We ran r2SCAN+rVV10 on a single P adatom on clean AlN(10-10) (remark: this method missed its lab check on barriers; the search for paths was incomplete; relaxed in another spin state, of nearly the same energy; assumes that the spin changes freely along the path) and found that its adatom migration barrier for hopping in the second most favourable direction is 2.072 eV.